Calculated properties

The Au_Si defect in 3C-silicon carbide [No. 216] (3C polytype, charge 0, spin 3/2, about Td symmetry, nucleus: Si with 4 C at 1.89 Å, 4.36 Å from the atom with the most spin, mean of 6 alike) was studied in HSE06 (remark: the isotropic part lacks core polarization), where its smallest-magnitude principal value of the ²⁹Si hyperfine tensor equals 0.18 MHz, its ²⁹Si principal hyperfine coupling constant (intermediate in magnitude) equals 0.49 MHz and its largest-magnitude principal component of A(²⁹Si) equals 0.55 MHz.

Within HSE06, the Au_Si-Mnᵢ complex in c-silicon (charge +1, spin 3/2, about C3v symmetry, nucleus: Si with 3 Si at 2.35 to 2.37 Å, 1 Au at 2.50 Å and 1 Mn at 2.72 Å, 2.72 Å from the atom with the most spin, mean of 3 alike) (remark: may be spin-contaminated; sensitive to the k-mesh; the isotropic part lacks core polarization) is found to have a smallest-magnitude principal value of the ²⁹Si hyperfine tensor of 15.7 MHz, a ²⁹Si principal hyperfine coupling constant (intermediate in magnitude) of 19.5 MHz and a largest-magnitude principal component of A(²⁹Si) of 43.2 MHz.

Within HSE06, the F_O-La_Hf complex in HfSiO₄ (hafnium orthosilicate) [No. 141] (charge -1, spin 1/2, about Cs symmetry, nucleus: Si with 4 O at 1.64 to 1.68 Å, 2.87 Å from the atom with the most spin) (remark: this charge is never the stable one; the isotropic part lacks core polarization) is found to have a smallest-magnitude principal value of the ²⁹Si hyperfine tensor of -23.0 MHz, a ²⁹Si principal hyperfine coupling constant (intermediate in magnitude) of -23.1 MHz and a largest-magnitude principal component of A(²⁹Si) of -49.7 MHz.

Within HSE06, the Si_Al-Hᵢ complex in theta-aluminum oxide (charge +1, spin 1/2, on the Al site with 4 O at a mean 1.77 Å, about C1 symmetry, nucleus: Si with 4 O at 1.66 to 1.70 Å, part of the defect, 1.92 Å from the atom with the most spin) (remark: this charge is never the stable one; the isotropic part lacks core polarization) is found to have a smallest-magnitude principal value of the ²⁹Si hyperfine tensor of -14.1 MHz, a ²⁹Si principal hyperfine coupling constant (intermediate in magnitude) of -14.2 MHz and a largest-magnitude principal component of A(²⁹Si) of -45.0 MHz.

Within HSE06, Zn on Si's site in zinc-blende SiGe [F-43m] (an ordered alloy, charge -1, spin 1/2, about Cs symmetry, nucleus: Si with 4 Ge at 2.40 Å, 6.02 Å from the atom with the most spin, mean of 2 alike) (remark: probably depends on the cell's size; the isotropic part lacks core polarization) is found to have a smallest-magnitude principal value of the ²⁹Si hyperfine tensor of -1.69 MHz, a ²⁹Si principal hyperfine coupling constant (intermediate in magnitude) of -2.05 MHz and a largest-magnitude principal component of A(²⁹Si) of -7.49 MHz.

Within HSE06, Ir on Si's site in alpha-quartz SiO2 [P3221] (charge -1, spin 1, about C2 symmetry, nucleus: Si with 4 O at 1.60 to 1.62 Å, 3.03 Å from the atom with the most spin, mean of 2 alike) (remark: the isotropic part lacks core polarization) is found to have a smallest-magnitude principal value of the ²⁹Si hyperfine tensor of 2.32 MHz, a ²⁹Si principal hyperfine coupling constant (intermediate in magnitude) of 3.57 MHz and a largest-magnitude principal component of A(²⁹Si) of 4.14 MHz.

Within HSE06, the N_O-N_O complex in ZrSiO₄ (zirconium orthosilicate) [No. 141] (charge +1, spin 1/2, about C1 symmetry, nucleus: Si with 3 O at 1.60 to 1.61 Å and 1 N at 1.78 Å, 1.78 Å from the atom with the most spin) (remark: a lower, rearranged state exists; the isotropic part lacks core polarization) is found to have a smallest-magnitude principal value of the ²⁹Si hyperfine tensor of 19.8 MHz, a ²⁹Si principal hyperfine coupling constant (intermediate in magnitude) of 21.5 MHz and a largest-magnitude principal component of A(²⁹Si) of 21.8 MHz.

Within HSE06, the O_N-Si_Al complex in wurtzite aluminum nitride [No. 186] (charge +1, spin 1/2, about Cs symmetry, nucleus: Si with 3 N at 1.78 Å, part of the defect and with the most spin) (remark: this charge is never the stable one; the isotropic part lacks core polarization) is found to have a smallest-magnitude principal value of the ²⁹Si hyperfine tensor of -824 MHz, a ²⁹Si principal hyperfine coupling constant (intermediate in magnitude) of -825 MHz and a largest-magnitude principal component of A(²⁹Si) of -1006 MHz.